Relaxed structures from a DFT study of the reaction OH* + H2O2 → OOH* + H2O (surface group's replacement) on hydroxylated α-Al2O3(0001), with 15.3 bridging OH per nm²

They can include metastable forms, forms that only their symmetry keeps from distorting, and reference structures, such as a clean host or a free molecule. Many lattices were held, and may come from another functional. Learned potentials proposed many of the starting structures, and made any amorphous part.

A slab (49 Al, 23 H and 86 O atoms), relaxed in r2SCAN+rVV10 with the first 35 atoms held:
158
Lattice="12.5758 0 0 -6.2879 10.891 0 0 0 22.5" pbc="T T F"
Al 0.001 0 6
Al 8.085 1.556 6
Al 3.594 3.112 6
Al -0.897 4.668 6
Al 7.187 6.224 6
Al 2.696 7.78 6
Al -1.796 9.335 6
O 11.002 0.59 6.137
O 1.299 1.069 6.137
O 3.871 1.453 6.137
O 6.511 2.146 6.137
O 9.383 2.625 6.137
O -0.621 3.009 6.137
O 2.019 3.702 6.137
O 4.892 4.181 6.137
O 7.464 4.565 6.137
O -2.472 5.258 6.137
O 0.401 5.737 6.137
O 2.972 6.121 6.137
O 5.612 6.814 6.137
O -4.091 7.293 6.137
O -1.519 7.677 6.137
O 1.121 8.369 6.137
O 3.994 8.848 6.137
O 6.565 9.233 6.137
O -3.37 9.925 6.137
O -0.498 10.404 6.137
O 2.074 10.788 6.137
Al 5.39 1.038 7.002
Al 0.899 2.594 7.002
Al 8.984 4.149 7.002
Al 4.492 5.705 7.002
Al 0.001 7.261 7.002
Al -4.49 8.817 7.002
Al 3.594 10.373 7.002
Al 2.695 0.518 7.278
Al 10.78 2.076 7.28
Al 6.29 3.631 7.279
Al 1.796 5.188 7.279
Al -2.693 6.742 7.279
Al 5.391 8.298 7.278
Al 0.898 9.855 7.278
O 4.273 0.069 8.279
O 6.786 0.56 8.276
O 9.597 0.93 8.279
O -0.216 1.622 8.278
O 2.295 2.115 8.278
O 5.104 2.488 8.277
O 7.871 3.177 8.278
O 10.384 3.669 8.279
O 0.615 4.043 8.279
O 3.377 4.736 8.278
O 5.891 5.226 8.274
O 8.703 5.598 8.276
O -1.113 6.291 8.279
O 1.397 6.784 8.276
O 4.21 7.156 8.276
O 6.973 7.844 8.278
O -3.094 8.339 8.275
O -0.282 8.713 8.277
O 2.48 9.402 8.279
O 4.99 9.893 8.275
O -4.776 10.267 8.277
Al 3.592 3.115 9.144
Al 7.193 6.217 9.148
Al 2.695 7.779 9.145
Al -1.795 9.334 9.15
Al 6.286 10.889 9.143
Al 8.084 1.555 9.152
Al -0.896 4.67 9.159
Al 5.385 1.042 9.606
Al 0.895 2.598 9.605
Al 8.989 4.146 9.61
Al 4.492 5.708 9.603
Al -0.002 7.265 9.611
Al -4.491 8.811 9.605
Al 3.586 10.371 9.606
O 2.972 6.352 10.45
O 8.354 0.116 10.466
O 11.184 0.469 10.462
O 1.104 0.963 10.465
O 3.86 1.684 10.466
O 6.696 2.037 10.458
O 9.2 2.513 10.467
O -0.616 3.22 10.47
O 2.2 3.597 10.468
O 4.712 4.075 10.452
O 7.467 4.785 10.457
O -2.278 5.134 10.467
O 0.213 5.632 10.461
O 5.804 6.694 10.46
O 8.305 7.182 10.462
O -1.521 7.906 10.458
O 1.309 8.268 10.466
O 3.811 8.741 10.463
O 6.561 9.447 10.455
O -3.19 9.813 10.461
O -0.696 10.303 10.456
Al 2.686 0.519 11.367
Al 10.785 2.067 11.39
Al 6.296 3.626 11.381
Al 1.797 5.217 11.395
Al -2.678 6.734 11.382
Al 5.398 8.278 11.382
Al 0.877 9.856 11.387
Al 8.066 1.571 11.722
Al 3.583 3.153 11.7
Al -0.891 4.672 11.738
Al 7.178 6.234 11.715
Al 2.69 7.796 11.707
Al -1.824 9.363 11.721
Al 6.251 10.872 11.706
O 4.225 7.307 12.55
O -4.767 10.445 12.547
O 4.042 0.013 12.613
O 6.921 0.453 12.574
H 4.801 0.625 12.629
O 9.609 1.087 12.561
O -0.436 1.486 12.642
O 2.392 2.059 12.611
O 5.102 2.658 12.566
O 7.662 3.092 12.623
O -2.017 3.537 12.613
H 8.414 3.711 12.647
O 0.651 4.343 12.632
O 3.187 4.67 12.599
O 6.05 5.105 12.602
H 3.934 5.293 12.633
O 8.718 5.758 12.559
O -1.316 6.209 12.609
O 1.539 6.712 12.576
H -0.552 6.812 12.649
O 6.772 7.754 12.621
O -2.941 8.223 12.61
H 7.533 8.36 12.643
O -0.286 8.913 12.575
O 2.305 9.335 12.619
O 5.134 9.749 12.6
H 3.04 9.981 12.605
H 0.4 1.97 12.651
H 1.08 3.523 12.897
H 2.781 1.762 13.441
H 6.445 4.821 13.431
H 1.759 6.358 13.441
H -2.522 7.931 13.426
H 5.509 9.475 13.441
H 7.099 0.25 13.496
H 9.767 1.315 13.478
H 5.254 2.949 13.466
H -1.638 3.282 13.459
H 8.895 6.007 13.467
H 4.406 7.501 13.47
H -0.144 9.195 13.489
H -4.577 10.618 13.469
H 2.04 9.115 14.175
O 1.86 9.078 15.168
O 0.57 9.77 15.179
H 0.117 9.258 15.861

A slab (49 Al, 23 H and 86 O atoms), relaxed in r2SCAN+rVV10 with the first 35 atoms held:
158
Lattice="12.5758 0 0 -6.2879 10.891 0 0 0 22.5" pbc="T T F"
Al 0.001 0 6
Al 8.085 1.556 6
Al 3.594 3.112 6
Al -0.897 4.668 6
Al 7.187 6.224 6
Al 2.696 7.78 6
Al -1.796 9.335 6
O 11.002 0.59 6.137
O 1.299 1.069 6.137
O 3.871 1.453 6.137
O 6.511 2.146 6.137
O 9.383 2.625 6.137
O -0.621 3.009 6.137
O 2.019 3.702 6.137
O 4.892 4.181 6.137
O 7.464 4.565 6.137
O -2.472 5.258 6.137
O 0.401 5.737 6.137
O 2.972 6.121 6.137
O 5.612 6.814 6.137
O -4.091 7.293 6.137
O -1.519 7.677 6.137
O 1.121 8.369 6.137
O 3.994 8.848 6.137
O 6.565 9.233 6.137
O -3.37 9.925 6.137
O -0.498 10.404 6.137
O 2.074 10.788 6.137
Al 5.39 1.038 7.002
Al 0.899 2.594 7.002
Al 8.984 4.149 7.002
Al 4.492 5.705 7.002
Al 0.001 7.261 7.002
Al -4.49 8.817 7.002
Al 3.594 10.373 7.002
Al 2.695 0.516 7.274
Al 10.778 2.073 7.273
Al 6.288 3.629 7.27
Al 1.801 5.207 7.285
Al -2.692 6.745 7.271
Al 5.373 8.294 7.288
Al 0.911 9.844 7.291
O 3.383 4.695 8.249
O 4.271 0.073 8.29
O 6.785 0.559 8.287
O 9.605 0.945 8.28
O -0.219 1.627 8.291
O 2.29 2.097 8.278
O 5.11 2.477 8.28
O 7.875 3.178 8.281
O 10.388 3.671 8.285
O 0.615 4.042 8.287
O 5.898 5.209 8.268
O 8.704 5.596 8.277
O -1.128 6.297 8.275
O 1.388 6.795 8.284
O 4.215 7.146 8.285
O 6.972 7.848 8.284
O -3.099 8.341 8.278
O -0.31 8.726 8.257
O 2.482 9.412 8.301
O 5.011 9.918 8.255
O -4.773 10.267 8.287
Al 8.091 1.552 9.14
Al 3.598 3.089 9.128
Al -0.896 4.685 9.143
Al 7.185 6.215 9.127
Al -1.802 9.339 9.142
Al 6.287 10.887 9.149
Al 2.694 7.794 9.375
Al 5.39 1.03 9.614
Al 0.881 2.569 9.59
Al 8.993 4.152 9.603
Al 4.479 5.703 9.564
Al 0.01 7.305 9.581
Al -4.497 8.82 9.599
Al 3.593 10.362 9.596
O 2.196 3.545 10.443
O 0.212 5.668 10.445
O 2.982 6.266 10.378
O 5.813 6.662 10.441
O 8.305 7.183 10.444
O 3.873 8.797 10.426
O 8.367 0.148 10.47
O 11.173 0.488 10.489
O 1.092 0.955 10.478
O 3.864 1.674 10.486
O 6.688 2.053 10.46
O 9.206 2.539 10.483
O -0.586 3.251 10.501
O 4.703 4.068 10.452
O 7.472 4.784 10.46
O -2.272 5.146 10.467
O -1.529 7.913 10.464
O 1.233 8.268 10.464
O 6.551 9.451 10.476
O -3.196 9.818 10.469
O -0.683 10.297 10.485
Al 1.848 5.181 11.145
Al 5.339 8.237 11.277
Al 0.969 9.797 11.346
Al 2.669 0.511 11.382
Al 10.798 2.101 11.391
Al 6.277 3.643 11.363
Al -2.7 6.753 11.356
Al 8.033 1.601 11.699
Al 3.572 3.16 11.702
Al -0.881 4.74 11.725
Al 7.198 6.244 11.682
Al -1.802 9.362 11.701
Al 6.196 10.847 11.724
O 3.126 4.748 12.534
H 3.843 5.399 12.476
O 8.718 5.758 12.545
O 6.889 0.468 12.573
H 4.801 0.618 12.632
O 9.586 1.152 12.59
O 2.396 2.071 12.628
O 5.086 2.71 12.588
O 7.647 3.12 12.625
O -1.946 3.576 12.64
H 8.396 3.743 12.622
O 0.718 4.681 12.605
O 6.066 5.145 12.633
O -1.369 6.25 12.613
O 4.337 7.208 12.617
O 6.776 7.763 12.565
O -2.951 8.25 12.587
H 7.523 8.385 12.589
O -4.816 10.449 12.579
H 2.865 10.46 12.614
O -2.235 10.883 12.631
O -0.441 1.485 12.656
H 0.408 1.958 12.665
H -0.71 6.954 12.666
O -0.234 8.859 12.662
O 2.351 9.616 12.698
O 5.058 9.663 12.703
H 1.141 3.98 13.109
H 5.029 6.749 13.118
H 1.106 7.718 13.299
H 7.241 0.249 13.44
H 2.798 1.763 13.448
H 6.54 4.794 13.395
H 8.925 6.002 13.447
H -2.622 7.975 13.446
Al 3.452 8.49 13.421
H 9.725 1.428 13.499
H 5.244 3.011 13.484
H -1.562 3.292 13.474
H -0.236 9.375 13.476
H 5.594 9.443 13.492
H -4.667 10.665 13.501
H 1.941 6.398 13.605
O 1.895 7.358 13.766
O 3.846 8.682 15.141
O 5.229 9.15 15.303
H 5.598 8.404 15.793

A slab (49 Al, 23 H and 86 O atoms), relaxed in r2SCAN+rVV10 with the first 35 atoms held:
158
Lattice="12.5758 0 0 -6.2879 10.891 0 0 0 22.5" pbc="T T F"
Al 0.001 0 6
Al 8.085 1.556 6
Al 3.594 3.112 6
Al -0.897 4.668 6
Al 7.187 6.224 6
Al 2.696 7.78 6
Al -1.796 9.335 6
O 11.002 0.59 6.137
O 1.299 1.069 6.137
O 3.871 1.453 6.137
O 6.511 2.146 6.137
O 9.383 2.625 6.137
O -0.621 3.009 6.137
O 2.019 3.702 6.137
O 4.892 4.181 6.137
O 7.464 4.565 6.137
O -2.472 5.258 6.137
O 0.401 5.737 6.137
O 2.972 6.121 6.137
O 5.612 6.814 6.137
O -4.091 7.293 6.137
O -1.519 7.677 6.137
O 1.121 8.369 6.137
O 3.994 8.848 6.137
O 6.565 9.233 6.137
O -3.37 9.925 6.137
O -0.498 10.404 6.137
O 2.074 10.789 6.137
Al 5.391 1.038 7.002
Al 0.899 2.594 7.002
Al 8.984 4.149 7.002
Al 4.492 5.705 7.002
Al 0.001 7.261 7.002
Al -4.491 8.817 7.002
Al 3.594 10.373 7.002
Al 2.695 0.519 7.279
Al 10.78 2.075 7.279
Al 6.289 3.631 7.278
Al 1.797 5.187 7.278
Al -2.694 6.742 7.278
Al 5.39 8.299 7.279
Al 0.899 9.854 7.278
O 4.276 0.067 8.279
O 6.788 0.559 8.276
O 9.599 0.932 8.277
O -0.215 1.622 8.279
O 2.296 2.116 8.277
O 5.107 2.488 8.276
O 7.869 3.178 8.278
O 10.381 3.671 8.276
O 0.617 4.043 8.278
O 3.377 4.734 8.278
O 5.889 5.226 8.276
O 8.699 5.599 8.277
O -1.115 6.29 8.277
O 1.398 6.782 8.275
O 4.208 7.154 8.278
O 6.97 7.846 8.279
O -3.095 8.338 8.276
O -0.284 8.711 8.275
O 2.48 9.402 8.277
O 4.991 9.894 8.277
O -4.774 10.267 8.278
Al 8.088 1.554 9.149
Al 3.595 3.111 9.142
Al -0.898 4.666 9.15
Al 7.187 6.222 9.149
Al -1.796 9.333 9.149
Al 0.001 -0.001 9.151
Al 2.694 7.779 9.15
Al 5.39 1.036 9.605
Al 0.896 2.596 9.609
Al 8.981 4.149 9.606
Al 4.488 5.707 9.606
Al -0.003 7.262 9.605
Al -4.495 8.817 9.608
Al 3.592 10.37 9.608
O 8.361 0.121 10.459
O 11.187 0.477 10.464
O 1.113 0.966 10.465
O 3.868 1.675 10.456
O 6.696 2.033 10.462
O 9.196 2.519 10.462
O -0.625 3.232 10.458
O 2.207 3.592 10.472
O 4.706 4.074 10.462
O 7.462 4.789 10.459
O -2.289 5.143 10.463
O 0.208 5.629 10.457
O 2.967 6.338 10.461
O 5.797 6.7 10.463
O 8.297 7.187 10.462
O -1.522 7.901 10.458
O 1.307 8.26 10.454
O 3.806 8.739 10.464
O 6.563 9.457 10.462
O -3.187 9.813 10.465
O -0.686 10.298 10.462
Al 2.694 0.515 11.384
Al 10.781 2.072 11.383
Al 6.297 3.629 11.381
Al 1.782 5.192 11.385
Al -2.693 6.739 11.381
Al 5.389 8.295 11.39
Al 0.901 9.85 11.379
Al 12.552 0.019 11.72
Al 8.064 1.574 11.716
Al 3.586 3.115 11.697
Al -0.919 4.684 11.719
Al 7.165 6.244 11.716
Al 2.67 7.794 11.72
Al -1.819 9.354 11.717
O 6.939 0.441 12.603
H 4.828 0.596 12.639
O 9.605 1.098 12.562
O -0.425 1.541 12.623
O 2.462 2.01 12.617
H 0.326 2.161 12.649
O 5.121 2.652 12.556
O 7.663 3.097 12.622
O -2.043 3.552 12.607
H 8.419 3.711 12.646
O 0.624 4.218 12.564
O 3.208 4.652 12.621
O 6.038 5.11 12.601
H 3.953 5.287 12.624
O 8.706 5.766 12.561
O -1.321 6.211 12.618
O 1.538 6.666 12.576
H -0.56 6.819 12.624
O 4.215 7.313 12.556
O 6.763 7.763 12.624
O -2.942 8.221 12.605
H 7.517 8.379 12.648
O -0.277 8.879 12.559
O 2.268 9.316 12.624
O 5.139 9.776 12.604
H 3.026 9.927 12.648
O -4.767 10.442 12.566
O -2.219 10.878 12.622
H 7.341 0.154 13.428
H 2.873 1.699 13.429
H -1.643 3.267 13.434
H 6.425 4.829 13.435
H -2.54 7.93 13.428
H 5.519 9.486 13.437
H 9.774 1.359 13.468
H 5.296 2.89 13.467
H 0.778 4.428 13.492
H 8.872 6.026 13.468
H 1.786 6.499 13.497
H 4.363 7.511 13.481
H -0.098 9.131 13.465
H -4.608 10.704 13.473
H 2.674 4.502 14.073
O 2.211 4.532 14.98
O 2.389 5.968 15.236
H 1.712 6.088 15.913

A slab (49 Al, 23 H and 86 O atoms), relaxed in r2SCAN+rVV10 with the first 35 atoms held:
158
Lattice="12.5758 0 0 -6.2879 10.891 0 0 0 22.5" pbc="T T F"
Al 0.001 0 6
Al 8.085 1.556 6
Al 3.594 3.112 6
Al -0.897 4.668 6
Al 7.187 6.224 6
Al 2.696 7.78 6
Al -1.796 9.335 6
O 11.002 0.59 6.137
O 1.299 1.069 6.137
O 3.871 1.453 6.137
O 6.511 2.146 6.137
O 9.383 2.625 6.137
O -0.621 3.009 6.137
O 2.019 3.702 6.137
O 4.892 4.181 6.137
O 7.464 4.565 6.137
O -2.472 5.258 6.137
O 0.401 5.737 6.137
O 2.972 6.121 6.137
O 5.612 6.814 6.137
O -4.091 7.293 6.137
O -1.519 7.677 6.137
O 1.121 8.369 6.137
O 3.994 8.848 6.137
O 6.565 9.233 6.137
O -3.37 9.925 6.137
O -0.498 10.404 6.137
O 2.074 10.789 6.137
Al 5.391 1.038 7.002
Al 0.899 2.594 7.002
Al 8.984 4.149 7.002
Al 4.492 5.705 7.002
Al 0.001 7.261 7.002
Al -4.491 8.817 7.002
Al 3.594 10.373 7.002
Al 2.696 0.519 7.279
Al 10.78 2.075 7.279
Al 6.289 3.631 7.279
Al 1.797 5.186 7.278
Al -2.694 6.742 7.279
Al 5.391 8.299 7.278
Al 0.898 9.854 7.278
O 4.276 0.066 8.278
O 6.788 0.558 8.277
O 9.597 0.931 8.28
O -0.216 1.622 8.279
O 2.296 2.115 8.277
O 5.107 2.488 8.277
O 7.87 3.178 8.278
O 10.381 3.67 8.277
O 0.616 4.043 8.277
O 3.378 4.734 8.278
O 5.889 5.227 8.276
O 8.7 5.599 8.277
O -1.113 6.29 8.278
O 1.398 6.783 8.275
O 4.209 7.156 8.277
O 6.97 7.846 8.279
O -3.095 8.338 8.275
O -0.282 8.711 8.277
O 2.481 9.403 8.277
O 4.991 9.894 8.277
O -4.774 10.267 8.277
Al 0.002 -0.001 9.149
Al 7.188 6.221 9.149
Al 2.695 7.779 9.14
Al 8.084 1.556 9.15
Al 3.594 3.111 9.15
Al -0.896 4.667 9.15
Al -1.797 9.332 9.15
Al 5.386 1.038 9.606
Al 0.897 2.596 9.608
Al 8.981 4.149 9.607
Al 4.49 5.704 9.607
Al -0.002 7.262 9.609
Al -4.493 8.817 9.607
Al 3.591 10.374 9.605
O 8.359 0.115 10.468
O 11.186 0.476 10.465
O 1.11 0.963 10.461
O 3.868 1.679 10.459
O 6.697 2.034 10.461
O 9.197 2.516 10.464
O -0.622 3.233 10.461
O 2.202 3.591 10.465
O 4.705 4.076 10.461
O 7.462 4.787 10.46
O -2.288 5.143 10.462
O 0.213 5.63 10.461
O 2.967 6.343 10.455
O 5.798 6.699 10.463
O 8.297 7.186 10.462
O -1.524 7.9 10.455
O 1.313 8.267 10.458
O 3.809 8.743 10.464
O 6.564 9.456 10.459
O -3.187 9.811 10.464
O -0.689 10.297 10.459
Al 2.696 0.517 11.382
Al 10.783 2.072 11.384
Al 6.289 3.627 11.383
Al 1.795 5.184 11.4
Al -2.692 6.741 11.382
Al 5.398 8.296 11.382
Al 0.885 9.853 11.379
Al 12.555 0.02 11.717
Al 8.067 1.575 11.718
Al 3.569 3.134 11.717
Al -0.922 4.687 11.717
Al 7.167 6.24 11.717
Al 2.686 7.779 11.692
Al -1.819 9.354 11.723
O 6.927 0.446 12.579
H 4.818 0.603 12.636
O 9.606 1.09 12.564
O -0.423 1.54 12.624
O 2.444 1.998 12.601
H 0.332 2.154 12.648
O 5.11 2.658 12.566
O 7.662 3.093 12.626
O -2.046 3.551 12.605
H 8.417 3.709 12.647
O 0.616 4.219 12.572
O 3.164 4.651 12.622
O 6.046 5.107 12.608
O 8.709 5.765 12.561
O -1.322 6.21 12.618
O 1.536 6.687 12.574
H -0.563 6.82 12.626
O 4.22 7.317 12.551
O 6.766 7.763 12.623
O -2.94 8.219 12.608
H 7.524 8.375 12.644
O -0.273 8.89 12.551
O 2.308 9.316 12.63
O 5.145 9.774 12.608
H 3.058 9.944 12.633
O -4.769 10.433 12.561
O -2.225 10.88 12.618
H 3.907 5.277 12.657
H 2.841 1.713 13.429
H -1.644 3.269 13.431
H 6.456 4.816 13.428
H -2.54 7.935 13.435
H 5.563 9.479 13.422
H 7.158 0.238 13.486
H 9.771 1.357 13.469
H 5.263 2.944 13.467
H 0.788 4.49 13.475
H 8.88 6.027 13.467
H 1.786 6.528 13.49
H 4.381 7.541 13.468
H -0.098 8.979 13.495
H -4.595 10.691 13.467
H 1.803 9.052 14.102
O 1.297 8.956 14.975
O 1.598 7.573 15.324
H 2.088 7.707 16.145

A slab (49 Al, 23 H and 86 O atoms), relaxed in r2SCAN+rVV10 with the first 35 atoms held:
158
Lattice="12.5758 0 0 -6.2879 10.891 0 0 0 22.5" pbc="T T F"
Al 0.001 0 6
Al 8.085 1.556 6
Al 3.594 3.112 6
Al -0.897 4.668 6
Al 7.187 6.224 6
Al 2.696 7.78 6
Al -1.796 9.335 6
O 11.002 0.59 6.137
O 1.299 1.069 6.137
O 3.871 1.453 6.137
O 6.511 2.146 6.137
O 9.383 2.625 6.137
O -0.621 3.009 6.137
O 2.019 3.702 6.137
O 4.892 4.181 6.137
O 7.464 4.565 6.137
O -2.472 5.258 6.137
O 0.401 5.737 6.137
O 2.972 6.121 6.137
O 5.612 6.814 6.137
O -4.091 7.293 6.137
O -1.519 7.677 6.137
O 1.121 8.369 6.137
O 3.994 8.848 6.137
O 6.565 9.233 6.137
O -3.37 9.925 6.137
O -0.498 10.404 6.137
O 2.074 10.789 6.137
Al 5.391 1.038 7.002
Al 0.899 2.594 7.002
Al 8.984 4.149 7.002
Al 4.492 5.705 7.002
Al 0.001 7.261 7.002
Al -4.491 8.817 7.002
Al 3.594 10.373 7.002
Al 2.696 0.518 7.279
Al 10.779 2.075 7.279
Al 6.289 3.631 7.278
Al 1.797 5.187 7.278
Al -2.695 6.743 7.279
Al 5.391 8.299 7.28
Al 0.899 9.855 7.279
O 4.276 0.066 8.277
O 6.788 0.559 8.276
O 9.598 0.931 8.278
O -0.215 1.623 8.28
O 2.295 2.116 8.276
O 5.108 2.488 8.275
O 7.869 3.178 8.279
O 10.381 3.67 8.276
O 0.616 4.044 8.278
O 3.377 4.734 8.278
O 5.889 5.226 8.277
O 8.7 5.599 8.278
O -1.114 6.29 8.279
O 1.398 6.781 8.278
O 4.208 7.154 8.278
O 6.97 7.846 8.279
O -3.094 8.337 8.276
O -0.283 8.71 8.277
O 2.479 9.401 8.279
O 4.991 9.894 8.277
O -4.774 10.267 8.277
Al 3.596 3.11 9.139
Al -0.898 4.666 9.147
Al 2.695 7.779 9.148
Al 8.086 1.554 9.15
Al 7.187 6.222 9.152
Al -1.797 9.334 9.15
Al -6.285 10.89 9.151
Al 5.389 1.036 9.607
Al 0.897 2.593 9.608
Al 8.978 4.149 9.609
Al 4.491 5.705 9.605
Al -0.004 7.264 9.606
Al -4.493 8.817 9.608
Al 3.591 10.374 9.608
O 3.863 1.674 10.448
O 8.361 0.12 10.46
O 11.186 0.477 10.466
O 1.111 0.962 10.463
O 6.696 2.033 10.461
O 9.198 2.519 10.462
O -0.619 3.235 10.463
O 2.203 3.598 10.464
O 4.702 4.073 10.46
O 7.458 4.788 10.462
O -2.288 5.145 10.463
O 0.212 5.633 10.462
O 2.972 6.339 10.466
O 5.796 6.7 10.463
O 8.296 7.185 10.463
O -1.522 7.9 10.46
O 1.307 8.256 10.464
O 3.807 8.741 10.461
O 6.564 9.456 10.461
O -3.187 9.812 10.463
O -0.684 10.296 10.46
Al 2.695 0.516 11.397
Al 10.781 2.073 11.385
Al 6.29 3.624 11.395
Al 1.789 5.187 11.377
Al -2.697 6.741 11.384
Al 5.394 8.296 11.382
Al 0.899 9.854 11.386
Al 12.554 0.02 11.72
Al 8.063 1.575 11.717
Al 3.58 3.11 11.691
Al -0.923 4.688 11.714
Al 7.163 6.238 11.721
Al 2.676 7.804 11.714
Al -1.819 9.356 11.717
O 6.938 0.442 12.6
O 9.605 1.1 12.563
O -0.422 1.543 12.625
O 2.441 2.01 12.583
H 0.341 2.149 12.64
O 5.112 2.653 12.552
O 7.661 3.095 12.622
O -2.04 3.554 12.607
H 8.409 3.717 12.649
O 0.623 4.227 12.58
O 3.201 4.651 12.634
O 6.025 5.111 12.596
H 3.956 5.274 12.586
O 8.706 5.763 12.56
O -1.322 6.209 12.623
O 1.555 6.664 12.602
H -0.576 6.835 12.64
O 4.214 7.319 12.562
O 6.761 7.761 12.624
O -2.945 8.22 12.601
H 7.517 8.375 12.647
O -0.278 8.877 12.565
O 2.271 9.318 12.624
O 5.142 9.774 12.605
H 3.023 9.937 12.65
O -4.771 10.436 12.569
O -2.226 10.872 12.619
H 4.802 0.611 12.664
H 7.317 0.172 13.441
H -1.635 3.261 13.429
H 1.944 6.419 13.445
H -2.558 7.941 13.435
H 5.545 9.489 13.43
H 9.764 1.366 13.47
H 2.775 1.83 13.472
H 5.246 2.862 13.481
H 0.726 4.566 13.47
H 6.344 4.833 13.459
H 8.874 6.006 13.471
H 4.388 7.581 13.467
H -0.119 9.153 13.468
H -4.585 10.707 13.469
H 3.512 4.129 14.201
O 3.924 3.884 15.08
O 3.452 2.516 15.264
H 2.793 2.646 15.959

A slab (49 Al, 23 H and 86 O atoms), relaxed in r2SCAN+rVV10 with the first 35 atoms held:
158
Lattice="12.5758 0 0 -6.2879 10.891 0 0 0 22.5" pbc="T T F"
Al 0.001 0 6
Al 8.085 1.556 6
Al 3.594 3.112 6
Al -0.897 4.668 6
Al 7.187 6.224 6
Al 2.696 7.78 6
Al -1.796 9.335 6
O 11.002 0.59 6.137
O 1.299 1.069 6.137
O 3.871 1.453 6.137
O 6.511 2.146 6.137
O 9.383 2.625 6.137
O -0.621 3.009 6.137
O 2.019 3.702 6.137
O 4.892 4.181 6.137
O 7.464 4.565 6.137
O -2.472 5.258 6.137
O 0.401 5.737 6.137
O 2.972 6.121 6.137
O 5.612 6.814 6.137
O -4.091 7.293 6.137
O -1.519 7.677 6.137
O 1.121 8.369 6.137
O 3.994 8.848 6.137
O 6.565 9.233 6.137
O -3.37 9.925 6.137
O -0.498 10.404 6.137
O 2.074 10.788 6.137
Al 5.39 1.038 7.002
Al 0.899 2.594 7.002
Al 8.984 4.149 7.002
Al 4.492 5.705 7.002
Al 0.001 7.261 7.002
Al -4.49 8.817 7.002
Al 3.594 10.373 7.002
Al 2.695 0.519 7.279
Al 10.78 2.075 7.28
Al 6.289 3.631 7.278
Al 1.798 5.186 7.279
Al -2.694 6.742 7.279
Al 5.391 8.299 7.278
Al 0.898 9.855 7.278
O 4.275 0.066 8.278
O 6.788 0.558 8.276
O 9.597 0.931 8.279
O -0.216 1.622 8.279
O 2.295 2.116 8.276
O 5.106 2.488 8.275
O 7.87 3.178 8.277
O 10.381 3.67 8.277
O 0.616 4.044 8.278
O 3.377 4.735 8.279
O 5.889 5.227 8.276
O 8.701 5.599 8.277
O -1.113 6.29 8.279
O 1.398 6.783 8.278
O 4.209 7.155 8.277
O 6.971 7.846 8.279
O -3.094 8.338 8.275
O -0.281 8.71 8.278
O 2.479 9.402 8.279
O 4.99 9.894 8.277
O -4.775 10.267 8.276
Al 3.595 3.11 9.149
Al 7.189 6.222 9.15
Al 2.696 7.779 9.143
Al -6.286 10.89 9.149
Al 8.083 1.556 9.151
Al -0.897 4.667 9.15
Al -1.796 9.333 9.15
Al 5.387 1.038 9.607
Al 0.896 2.594 9.608
Al 8.981 4.148 9.608
Al 4.492 5.704 9.605
Al -0.003 7.264 9.61
Al -4.493 8.817 9.607
Al 3.589 10.375 9.607
O 8.358 0.115 10.465
O 11.186 0.476 10.466
O 1.111 0.964 10.462
O 3.868 1.679 10.457
O 6.697 2.037 10.454
O 9.196 2.517 10.464
O -0.622 3.234 10.462
O 2.203 3.59 10.465
O 4.704 4.075 10.461
O 7.462 4.788 10.459
O -2.287 5.143 10.464
O 0.215 5.634 10.464
O 2.97 6.344 10.456
O 5.799 6.7 10.462
O 8.297 7.186 10.462
O -1.525 7.899 10.456
O 1.31 8.26 10.472
O 3.808 8.743 10.464
O 6.564 9.457 10.459
O -3.188 9.811 10.462
O -0.69 10.295 10.456
Al 2.697 0.516 11.382
Al 10.78 2.072 11.385
Al 6.289 3.627 11.381
Al 1.796 5.184 11.384
Al -2.694 6.74 11.383
Al 5.399 8.297 11.379
Al 0.881 9.859 11.39
Al 12.555 0.021 11.718
Al 8.06 1.57 11.719
Al 3.57 3.131 11.717
Al -0.921 4.688 11.718
Al 7.166 6.24 11.717
Al 2.688 7.785 11.698
Al -1.82 9.352 11.72
O 6.926 0.445 12.574
H 4.828 0.592 12.634
O 9.605 1.091 12.562
O -0.423 1.541 12.625
O 2.447 1.998 12.605
H 0.334 2.154 12.647
O 5.112 2.658 12.559
O 7.66 3.093 12.624
O -2.044 3.551 12.606
H 8.415 3.708 12.645
O 0.622 4.22 12.566
O 3.169 4.656 12.62
O 6.042 5.108 12.604
H 3.929 5.265 12.639
O 8.707 5.763 12.56
O -1.324 6.209 12.622
O 1.563 6.679 12.617
H -0.575 6.83 12.647
O 4.224 7.319 12.554
O 6.766 7.764 12.622
O -2.945 8.219 12.605
H 7.525 8.375 12.644
O -0.278 8.883 12.558
O 2.306 9.319 12.628
O 5.145 9.775 12.608
H 3.047 9.959 12.633
O -4.768 10.434 12.562
O -2.223 10.877 12.616
H 2.851 1.707 13.427
H -1.641 3.263 13.431
H 6.441 4.816 13.429
H 1.971 6.367 13.431
H -2.553 7.941 13.438
H 5.558 9.478 13.424
H 7.144 0.27 13.499
H 9.75 1.357 13.471
H 5.282 2.904 13.469
H 0.781 4.486 13.473
H 8.881 6.019 13.467
H 4.407 7.549 13.465
H -0.126 9.043 13.497
H -4.595 10.693 13.467
H 1.754 9.115 14.087
O 1.273 9.071 14.981
O 1.194 10.493 15.29
H 1.941 10.594 15.895
